r2SCAN run on In₅AlN₆ in No. 115, +1.5% biaxial strain in the (001) plane finished: lattice strain perpendicular to the (001) planes = -2.007 %
SevenNet-0 (machine-learned potential) run on Zn2SeTe in R3m, +2% uniaxial strain along [0001] finished: cell volume per atom = 26.8 Å3/atom